orthorhombic FeKO6Ti2 (Immm) / r²SCAN / density ρ 3.54 g cm⁻³ / energy above the convex hull of competing phases 20 meV per atom / cohesive energy (E_coh) 5.93 eV/atom
monoclinic CaI2O8 (P2) / r²SCAN / density ρ 4.45 g cm⁻³ / energy above the convex hull of competing phases 168 meV per atom / cohesive energy (E_coh) 3.24 eV/atom